Calculated properties

BEEF-vdW predicts that AgNi8In3 (R3m) (on the lattice of AgCu8In3) has a DOS within ~0.4 eV of E_F of 1.212 states/eV per atom, a spin polarization ratio near the Fermi energy of -18.04 % and a maximum site-projected spin moment of 0.225 μB. rev-vdW-DF2 gives monoclinic WPt₃Se₈ (C2/m, monoclinic) a DOS within ~0.4 eV of E_F of 0.403 states/eV per atom. SOGGA gives rhombohedral La₄Tl₃ (R3̄, rhombohedral) a DOS within ~0.4 eV of E_F of 1.040 states/eV per atom. mTASK predicts that MgCu5S5Se (P3m1) has a DOS within ~0.4 eV of E_F of 0.644 states/eV per atom. MGGAC gives monoclinic V₃SnO₈ (P2, monoclinic) (ε_biax = +2.25% in the (100) plane, all other strains zero) a DOS within ~0.4 eV of E_F of 0.183 states/eV per atom, a spin polarization ratio near the Fermi energy of 99.99 % and a maximum site-projected spin moment of 1.204 μB. DFT (LDA) gives orthorhombic Ti₃Ni₅Al₄ (Pmm2, orthorhombic) a DOS within ~0.4 eV of E_F of 0.796 states/eV per atom. DFT-r2SCAN gives rhombohedral MnFeCo₄Ga₂ (R3m, rhombohedral) ((112̄0) plane strained biaxially by +3.6%) a DOS within ~0.4 eV of E_F of 0.697 states/eV per atom, a spin polarization ratio near the Fermi energy of -30.94 %, a maximum site-projected spin moment of 3.320 μB, an energy relative to the unstrained structure of 32.14 meV/atom and an average in-plane stress (tensile positive) of 11.26 GPa. DFT (LDA) predicts that monoclinic HfZr₅C₃N₃ (Cm, monoclinic) ((001) plane strained biaxially by -2.4%) has a DOS within ~0.4 eV of E_F of 0.302 states/eV per atom. DFT-PBEsol predicts that CrRhNi6 (P4/mmm) has a DOS within ~0.4 eV of E_F of 1.687 states/eV per atom and a maximum site-projected spin moment of 1.616 μB. PBEsol+SOC predicts that tetragonal Cr₂MoCu₁₂ (I4/m, tetragonal) has a DOS within ~0.4 eV of E_F of 0.588 states/eV per atom, a maximum site-projected spin moment of 3.075 μB and a max. abs. orbital moment on a single atom of 0.032 μB. optB88-vdW gives trigonal Sn₅Ge₁₀Pb (P3m1, trigonal) ((0001) plane strained biaxially by +1%) a DOS within ~0.4 eV of E_F of 0.120 states/eV per atom. r2SCAN+D3(BJ) gives VSe5 (Cmcm) (spins alternating (001) planes) (remark: doubtful) a DOS within ~0.4 eV of E_F of 0.176 states/eV per atom. MS-B86bl gives cubic ordered Ta₂.₇₅Nb₀.₂₅Cr (Pm3̄m, cubic) ([111] axis strained by +2%, remaining dimensions unchanged) a DOS within ~0.4 eV of E_F of 1.242 states/eV per atom. revTPSS predicts that trigonal Ni₅Cu₄In₂Sb (P3m1, trigonal) has a DOS within ~0.4 eV of E_F of 0.660 states/eV per atom. DFT-r2SCAN gives orthorhombic Cu₅Al₇ (Amm2, orthorhombic) a DOS within ~0.4 eV of E_F of 0.300 states/eV per atom. DFT-PBEsol gives orthorhombic TiMoGe (Pnma, orthorhombic) a DOS within ~0.4 eV of E_F of 0.548 states/eV per atom.